Computed values

## layered hexagonal AlN (layers constrained to be planar) with 8.33% of the cations replaced by In atoms that fill adjacent basal planes one after another, stress-free, Al44In4N48 cell
r2SCAN+rVV10 results
cell volume per cation: 20.28 Å³
lattice constant ratio (c/a): 1.272

## F_O defect in a-In-Ga-Zn-O with a cation ratio of In:Ga:Zn = 3:1:1, at an O site originally bonded to Ga at 1.87 Å, In at 2.18 Å, In at 2.25 Å, In at 2.30 Å
HSE06 results
remark: a learned potential made the glass; not checked against measurements; one site in one model
energy change on filling the oxygen vacancy from ½F2 (charge 0 before and +1 after, Fermi level at the conduction band edge, negative if favourable): -4.41 eV
energy change on filling the oxygen vacancy from ½F2 (charge +2 before and +1 after, Fermi level at the conduction band edge, negative if favourable): -4.58 eV

## substrate-free ZrO2 film with a thickness of 8 cation layers, cut parallel to the (101) plane of the polar Pca21 crystal, polar axis c, at +3% biaxial strain, bare
r2SCAN+rVV10 results
remark: this method missed its lab check; it may have no barrier to the lower form; only metastable
relative change in interlayer spacing from the bulk value for cation layers 7 and 8 (layer 1 at the positive face of the polarisation): -9.8 %

## β-Si3N4(0001) with 6.0 × 10¹⁴ F/cm² and 6.0 × 10¹⁴ NH/cm², etch step (*N)2SiF2 + HF(g) → (*N)SiF3 + *NH (HF breaking the Si-N back bond; once the site has reacted with 1 HF; the site also has a dative bond to *NH2), 1.50 nm² cell
HSE06-D3(BJ)//r2SCAN+rVV10 with a ωB97M-V cluster correction results
remark: not checked against measurements; a lower adsorbed state, with the proton already passed, may exist
adsorption energy E_ads before reaction (negative = exothermic): -0.34 eV

## bare Ir(111), surface Ir atom (bonded to 9 Ir, and to I of the adsorbate; level with the adsorbate-free surface's top heavy atom; one of 6 alike) beside reacted SiH2I2 (split into SiH (on Ir), H (on Ir) and 2 × I (on Ir)), coverage 0.98 per nm²
RPBE ΔSCF on r2SCAN+rVV10 geometries results
remark: its lab check passed, but had no case like this; other products may be lower
iridium 4f7/2 electron binding energy below the Fermi level after calibration against a single experimental peak: 60.45 eV
iridium 4f7/2 core-electron binding energy shift (ΔCEBE) from the same level in the substrate: -0.36 eV

## Ge, V_{Ge}-O_{i} complex, at the measured lattice, charge -1, spin 1/2, about Cs symmetry, nucleus: Ge with 4 Ge at 2.45 to 2.48 Å, 6.5 Å from the atom with the most spin
DD-PBE0 on HSE06 geometries results
remark: probably depends on the cell's size; sensitive to the k-mesh
∫(ρ↑ − ρ↓) dV over the atom's Voronoi cell: 0.014 electrons

## bare (110) face of tungsten, HfCl4 adsorbed on a full inhibitor layer of (dimethylamino)dimethyl(octyl)silane (bound by SiMe2(nOct)(NMe2) → SiC11H26N* + CH3*; 1.3 per nm²), less one molecule per cell,, 1.48 nm² cell
transition-state theory on r2SCAN+rVV10 results
remark: not checked against measurements; with estimated vibrations
Ea(molecular desorption, 250 °C) in the Arrhenius rate law: 2.55 eV
log10 of the desorption prefactor of the molecularly adsorbed species in s⁻¹ at 250 °C: 18.3
common logarithm of k_des in s⁻¹ for the molecularly adsorbed species leaving intact at 150 °C: -12.0
common logarithm of k_des in s⁻¹ for the molecularly adsorbed species leaving intact at 250 °C: -6.2
common logarithm of k_des in s⁻¹ for the molecularly adsorbed species leaving intact at 350 °C: -2.3

## Si, Ga_{Si}-N_{Si} complex, in its lowest form at each charge
DD-r2SCAN results
lowest eigenvalue of the elastic dipole tensor in charge state 0 (positive for lattice expansion): -13.6 eV
intermediate eigenvalue of the elastic dipole tensor in charge state 0 (positive for lattice expansion): -13.6 eV
maximum eigenvalue of the elastic dipole tensor Pij for q = 0 (positive = expansive): -5.8 eV

## bare (0001) face of ruthenium, reaction TiCl4 → TiCl3* + Cl*, 1.01 nm² cell
r2SCAN+rVV10 results
remark: not checked against measurements; other bonds change too
reaction energy from the separated reactants to the adsorbed products: -3.55 eV

## baddeleyite-type HfO2, N_{O}-N_{O} complex, charge +3, spin 1/2, on the O site with 3 Hf at a mean 2.08 Å and the O site with 3 Hf at a mean 2.08 Å, about C1 symmetry, nucleus: O with 4 Hf at 2.11 to 2.29 Å, 2.81 Å from the atom with the most spin
HSE06 results
Fermi contact hyperfine coupling a_iso of ¹⁷O: -3.39 MHz
anisotropic ¹⁷O hyperfine coupling constant b (A∥ = a + 2b): -2.46 MHz
nuclear quadrupole coupling constant of ¹⁷O: 0.95 MHz
quadrupolar asymmetry parameter ηQ: 0.08
∫(ρ↑ − ρ↓) dV over the atom's Voronoi cell: 0.016 electrons
local p-channel spin population (PAW-sphere projection): 0.010 electrons

## decomposition of adsorbed C2H4 to adsorbed CH2CH and adsorbed H on the silicon-terminated (10-11) face of hexagonal MoSi2
optB88-vdW//rev-vdW-DF2 results
remark: the same calculation in rev-vdW-DF2 missed its lab check
activation energy (Ea) relative to the adsorbed reactant state: 0.80 eV
transition-state level on the energy profile, with the gas-phase reactant as zero: -0.58 eV

## a bilayer of WSSe (Se-W-S from the bottom) on MoSSe (S-Mo-Se from the bottom) in AbA CaC stacking, sites lettered from the bottom, anions in capitals, strained to a common lattice
rev-vdW-DF2 results
remark: not checked against measurements
VB edge position relative to E_vac on the upper side: -5.928 eV
CB edge position vs. top vacuum level: -4.584 eV

## HfO2/SiO2 on s-Si0.75Ge0.25(001) (pseudomorphic to Si), O vacancy (charge 0; 2.2 Å into the amorphous SiO2 from the Si0.75Ge0.25/SiO2 interface at the channel's upper face; nearest its centre are Si at 1.2 Å, Si at 1.4 Å and O at 2.2 Å) in a stack
PBEsol on HSE06 geometries results
remark: atoms' shifts narrowly missed their lab check; one small model of the interface; the alloy is an ordered stand-in
O 1s ΔBE due to the defect (initial state, single atom, r = 2.8 Å from the defect centre): -0.05 eV
Si 2p ΔBE due to the defect (initial state, single atom, r = 3.3 Å from the defect centre): -0.05 eV
Si 2p ΔBE due to the defect (initial state, single atom, r = 3.4 Å from the defect centre): -0.02 eV
Si 2p ΔBE due to the defect (initial state, single atom, r = 3.5 Å from the defect centre): 0.05 eV
O 1s ΔBE due to the defect (initial state, single atom, r = 3.7 Å from the defect centre): -0.02 eV
mean initial-state O 1s core-level shift (CLS) in binding energy due to the defect for 2 atoms at 3.8 Å from its centre: -0.05 eV

## InGaZnO4 in a low-density amorphous state at 4.75 g/cm³, O atom (bonded to 1 In, 1 Ga and 2 Zn; 3.14 Å from the defect) at an O vacancy holding two H (charge 0; as two H on metals; the missing O was bonded to 2 In and 1 Ga; nearest metals Ga at 1.9 Å, In at 2.3 Å, In at 2.3 Å, In at 3.5 Å and Zn at 4.0 Å)
r²SCAN results
remark: not checked against measurements; a learned potential made the glass; with the core hole its sign may differ
O 1s BE shift (initial state only) vs. mean O BE of the defect-free film: 0.01 eV
initial-state O 1s core-level binding energy shift relative to the same atom in the defect-free structure: -0.11 eV

## polar orthorhombic (Pca21) HfO2 with Sr on 3.12% of the cation sites and compensating vacancies on 1.56% of the O sites, (001) film at -2% biaxial strain, one quasi-random Hf31SrO63 cell, single domain, axis 1 the long one and 3 along the polarization as counted from fluorite
r²SCAN results
remark: not checked against measurements
piezoelectric tensor element e33: -0.69 C/m2
piezoelectric tensor element e31: -0.94 C/m2
piezoelectric tensor element e32: -1.53 C/m2
piezoelectric tensor element e15: -0.08 C/m2
piezoelectric tensor element e24: 0.68 C/m2

## α-Al2O3 (space group #167), Au_{i} center, net spin 0 μB at charge +1 and 1 μB at charge 0, in a metastable form at charge +1
HSE06 results
remark: one charge is never the lowest (negative U); from an extrapolated curve; such barriers missed their lab check, and real ones can be far lower
height of the crossing point above the initial-state minimum in the configuration coordinate diagram, electron capture at q = +1: 0.25 eV